Calculated properties

- amorphous HfO₂ slab terminated by 6.7 F per nm², inhibitor layer of butanethiol (bound by BuSH + F* → C4H9S* + HF), lateral cell area 1.19 nm², 0.8 molecules per square nanometre: r2SCAN+rVV10 (remark: one patch of a glass that a learned potential made; sensitive to the site; the slab has a lower form; this layer may not form) average sulfur–hafnium distance for the bonds that attach the adsorbate to the surface 2.66 Å, mean Bader charge summed over the atoms of a molecule's largest adsorbed fragment -0.57 e, shift in the slab cell's dipole moment on inhibitor coverage, relative to the uninhibited surface (positive end towards vacuum counted as positive) 0.24 e Å